Simulation summary

According to HSE06+D3, Cd₂Re₂O₇ (cadmium rhenium oxide) (space group Fd-3m, #227) has a spin magnetic moment μ_S on the rhenium atom of 0.96 μB.